Simulation summary

crystal  symmetry  case  method  remark  result
AlGa3N4  P3m1  -2.25% uniaxial strain along [11-20], other dimensions held  PBEsol  without LO-TO splitting  top zone-centre optical mode 774 cm^-1
ordered PbSe0.6Te0.4  C2/m  -1.6% biaxial strain in the (0001) plane  rev-vdW-DF2  -  calculated minimum direct band gap 0.489 eV
MnGeS2  C2/m  -  PET-OMat-S (machine-learned potential)  -  volume 18.6 Å3/atom
IrCo3Si4  Pm  -  LDA  -  volume 11.8 Å3/atom
Ti2PbSrO6  P4/mmm  -  PBEsol  doubtful: it includes the strain energy of another functional's geometry  formation energy per atom -2.78 eV per atom
Li3InN2  I41/amd  -  PBEsol  -  volume 11.5 Å3/atom
Pb2Cs2F3Br3  Pmm2  -  SevenNet-l3i5 (machine-learned potential)  -  formation energy per atom -1.92 eV per atom
AlBAs2  -  two-dimensional structure, on the lattice of AlBP2  HSE06  -  calculated minimum direct band gap 2.218 eV